Simulation summary

| crystal | system | functional | remark | result |
|---|---|---|---|---|
| entrance-channel complex of the gas-phase InClI2 + HI → InI3 + HCl protolysis | singlet | ωB97X-D3(BJ) | - | entropy at 298 K and 1 bar relative to the separated reactants -117.5 J/(mol K); total Hirshfeld charge on the first reactant's atoms -0.26 e |
| missing In atom near the interface of Al2O3 on In0.5Ga0.5As(001) terminated by cations | 9.3 Å into the In0.5Ga0.5As from interface 2, the lower cation-terminated (001) face of In0.5Ga0.5As against Al2O3, at a site bonded to 4 As | HSE | one site in one model; the defect moves or rebonds away from this site | net spin moment (charge state +2) 1 μB; shortest distance across the vacancy, As-As (charge state +2) 2.49 Å; largest Hirshfeld spin of one atom, on In (charge state +2) 0.39 μB |
| N2H4* → 2 NH2* step on Mo(110) bearing an adlayer of 1.7 C6H6/nm² | 1.75 nm² cell | optB88-vdW//rev-vdW-DF2 | not checked against measurements | reaction energy (each species adsorbed separately) -2.88 eV |
| SiO2 on Si(001) | Si dangling bond (backed by three Si, a centre of the Pb family) near the interface, 0.9 Å into the Si from interface 1, total charge 0, reaction: Si-H + H2O → Si-OH + H2 | HISS + transition-state theory with a kT/h prefactor | one path at one site in one model; the reactants have a lower arrangement; not checked against measurements | log10 of the zero-point-corrected forward rate per second (at 125 °C) -4.5; log10 of the zero-point-corrected forward rate per second (at 400 °C) 2.8 |